DFT results

At the band alignment (HSE06, as a correction to r2SCAN+rVV10) level, the (100) surface plane of O6RuScSr2 (C2/m, monoclinic) (remark: from the mean of two faces 1.8 eV apart; about 1.6 eV less on a face of like energy) shows an E_CBM − E_CBM(InP) for the most stable facet in HSE06 of 0.80 eV.